Calculated properties

monoclinic Sn4S5Se3 (Cm), [010] axis strained uniaxially by +3% / PET-OMAD-S+D3(BJ) (machine-learned potential) / strain energy 5.416 meV/atom / uniaxial tensile stress (negative in compression) 2.618 GPa
monoclinic NiPtGeSi (Pm), +2% (100) biaxial strain, out-of-plane dimension fixed / PBEsol (remark: doubtful) / strain energy 12.17 meV/atom
monoclinic BiAu2AsO8 (C2), [100] axis strained uniaxially by +3% / PBE / strain energy 1.646 meV/atom / uniaxial tensile stress (negative in compression) 1.032 GPa
orthorhombic CoRuNb (Imma), -2% biaxial strain parallel to (100) / PET-OMat-S (machine-learned potential) / strain energy 14.21 meV/atom / mean in-plane stress (negative in compression) -8.264 GPa
rutile-type silicon dioxide, [100] axis strained uniaxially by +1.5% / BKS (force field) / strain energy 2.729 meV/atom / uniaxial tensile stress (negative in compression) 7.639 GPa
monoclinic Al4Ga3PAs6 (Cm), -1% biaxial strain parallel to (100) / PET-MAD-S 1.6 (machine-learned potential) / strain energy 2.173 meV/atom / mean in-plane stress (negative in compression) -1.561 GPa
Ir2PtNiSi4 (Pm), -2.4% biaxial strain in the (100) plane / PBE (remark: doubtful) / strain energy 17.44 meV/atom
monoclinic Co2VTiSi2 (P21/m), +2% (001) biaxial strain, out-of-plane dimension fixed / LDA / strain energy 13.88 meV/atom / mean in-plane stress (negative in compression) 9.024 GPa
SiGe (Imm2), -1.5% biaxial strain in the (100) plane / GFN1-xTB (tight binding) / strain energy 4.858 meV/atom / mean in-plane stress (negative in compression) -2.249 GPa
monoclinic HfSSe (P2/m), +1.5% biaxial strain parallel to (100) / PET-OMat-S+D3(BJ) (machine-learned potential) / strain energy 4.830 meV/atom / mean in-plane stress (negative in compression) 2.166 GPa
monoclinic Zn4S3Te (Cm), -3% biaxial strain parallel to (001) / Stillinger-Weber (force field) / strain energy 17.35 meV/atom / mean in-plane stress (negative in compression) -4.286 GPa
orthorhombic PbSiGe6 (Amm2), [010] axis strained uniaxially by -0.8% / PET-OMat-S (machine-learned potential) / strain energy 0.419 meV/atom / uniaxial tensile stress (negative in compression) -0.670 GPa
PtCoSi2 (Pmc21), +2.4% uniaxial strain along [100], other dimensions held / PBE (remark: doubtful) / strain energy 5.438 meV/atom
tetragonal AlNiCo2 (I4/mmm), +1.5% shear deformation between [100] and [001] / PET-OMat-S (machine-learned potential) / strain energy 0.983 meV/atom / shear stress τ 1.838 GPa
tetragonal AuMn3La2Si4 (P-4m2), +1.5% (001) biaxial strain, out-of-plane dimension fixed / PET-OMat-S (machine-learned potential) / strain energy 4.668 meV/atom / mean in-plane stress (negative in compression) 2.155 GPa
orthorhombic SnGeSe2 (Pmn21), +1.2% biaxial strain parallel to (010) / LDA / strain energy 1.942 meV/atom / mean in-plane stress (negative in compression) 1.062 GPa
tetragonal Bi2LaLiO7 (I-4m2), +3.6% shear deformation between [100] and [001] / LDA / strain energy 1.141 meV/atom / shear stress τ 0.702 GPa
orthorhombic W5GeSi9 (Fmm2), [010] axis strained uniaxially by -1.6% / PBE / strain energy 5.139 meV/atom / uniaxial tensile stress (negative in compression) -7.409 GPa
orthorhombic SnSi2O6 (C222), -1.5% biaxial strain parallel to (100) / rigid-ion Morse (force field) / strain energy 3.479 meV/atom / mean in-plane stress (negative in compression) -2.197 GPa
InGaAlN3 (Cc), -1.2% biaxial strain in the (100) plane / PBEsol / strain energy 3.961 meV/atom / mean in-plane stress (negative in compression) -3.982 GPa
Sr5Si3 (I4/mcm), +1.5% biaxial strain in the (001) plane, other dimensions held / PBE / strain energy 3.837 meV/atom / mean in-plane stress (negative in compression) 1.154 GPa
γ-lithium metaaluminate, +0.5% biaxial strain parallel to (001) / rigid-ion Morse (force field) / strain energy 0.168 meV/atom / mean in-plane stress (negative in compression) 0.540 GPa
Cr2O3 (R-3c), +2.4% shear strain between [11-20] and [1-100] / rigid-ion Morse (force field) / strain energy 1.980 meV/atom / shear stress τ 2.688 GPa
rhombohedral Hf2CSi (R-3m), +2% biaxial strain parallel to (0001) / PBE (remark: doubtful) / strain energy 9.247 meV/atom
hexagonal barium titanium oxide, [1-100] axis strained uniaxially by -2% / rigid-ion Morse (force field) / strain energy 3.468 meV/atom / uniaxial tensile stress (negative in compression) -4.222 GPa
NaAg2Br2I (P3m1), +3% biaxial strain in the (11-20) plane, other dimensions held / PBEsol / strain energy 8.803 meV/atom / mean in-plane stress (negative in compression) 1.727 GPa
trigonal Nb8CN7 (P-3m1), +1.5% shear deformation between [1-100] and [0001] / PET-OMat-S (machine-learned potential) / strain energy 1.130 meV/atom / shear stress τ 2.299 GPa
monoclinic Sn2Ge2SeSTe2 (Pm), -3% biaxial strain parallel to (001) / LDA (remark: doubtful) / strain energy 11.92 meV/atom
triclinic W2Ta2Se7Te (P1), [001] axis strained uniaxially by +1.6% / r2SCAN+D3(BJ) / strain energy 1.386 meV/atom / uniaxial tensile stress (negative in compression) 1.804 GPa
rhombohedral GaAlIn2O6 (R3), -3% biaxial strain parallel to (0001) / revPBE / strain energy 25.90 meV/atom / mean in-plane stress (negative in compression) -12.65 GPa
rhombohedral In2AsSb (R3m), uniaxial strain ∥ [1-100]: +2%, transverse dimensions constant / MACE-MPA-0 (machine-learned potential) / strain energy 3.045 meV/atom / uniaxial tensile stress (negative in compression) 1.457 GPa
GeSi5 (C2/m), -2% uniaxial strain along [010] / PBEsol / strain energy 4.056 meV/atom / uniaxial tensile stress (negative in compression) -3.194 GPa